At the MACE-MPA-0 (machine-learned potential) level, HfCoC2 [P4/nmm] (remark: without LO-TO splitting) shows a highest optical phonon frequency at Γ of 1101 cm⁻¹.

According to GGA-PBEsol, Sr2Pd3CuBi4 [P-4m2] (remark: without LO-TO splitting) has a highest optical phonon frequency at Γ of 163 cm⁻¹.

At the PET-OMat-S (machine-learned potential) level, Mg2ScAu2Ga2 [R-3m] (remark: without LO-TO splitting) shows a highest optical phonon frequency at Γ of 271 cm⁻¹.

According to SevenNet-0 (machine-learned potential), MgMn2C [R3m] (remark: without LO-TO splitting) has a highest optical phonon frequency at Γ of 586 cm⁻¹.

According to PET-OMAD-S (machine-learned potential), Al3B3N4As2 [P3m1] (remark: without LO-TO splitting) has a highest optical phonon frequency at Γ of 1136 cm⁻¹.

According to GGA-PBEsol, CsAgAu2Se2 [C2/m] (remark: without LO-TO splitting) has a highest optical phonon frequency at Γ of 255 cm⁻¹.

According to MACE-MPA-0 (machine-learned potential), MgScIr4 [F-43m] (remark: without LO-TO splitting) has a highest optical phonon frequency at Γ of 239 cm⁻¹.

According to rVV10+U, Ag2UO4 [I4/mmm] (remark: without LO-TO splitting) has a highest optical phonon frequency at Γ of 690 cm⁻¹.

At the GGA-PBEsol level, Ta3CoAu2Zn6 [Cmmm] (remark: not the ground state; without LO-TO splitting) shows a highest optical phonon frequency at Γ of 211 cm⁻¹.

At the PET-OMat-S (machine-learned potential) level, Rb2K2HgP2 [R-3m] (remark: without LO-TO splitting) shows a highest optical phonon frequency at Γ of 304 cm⁻¹.

According to GGA-PBEsol, InBr [Cmcm] (-1.5% biaxial strain in the (010) plane) (remark: without LO-TO splitting) has a highest optical phonon frequency at Γ of 99 cm⁻¹.

At the EAM (force field) level, Pt2Pd2Co5 [C2/m] (remark: without LO-TO splitting) shows a highest optical phonon frequency at Γ of 252 cm⁻¹.

At the PET-MAD-S 1.6+D3(BJ) (machine-learned potential) level, C9H8INO2S [P-1] (remark: without LO-TO splitting) shows a highest optical phonon frequency at Γ of 3131 cm⁻¹.

According to PET-MAD-S 1.6+D3(BJ) (machine-learned potential), Cs4MgCdGe2 [C2/m] (remark: without LO-TO splitting) has a highest optical phonon frequency at Γ of 328 cm⁻¹.

According to rVV10, C8H8BrNO2 [P21] (at 1 GPa) (remark: without LO-TO splitting) has a highest optical phonon frequency at Γ of 3496 cm⁻¹.

According to MACE-MPA-0 (machine-learned potential), InGeBi [Pnma] (remark: without LO-TO splitting) has a highest optical phonon frequency at Γ of 115 cm⁻¹.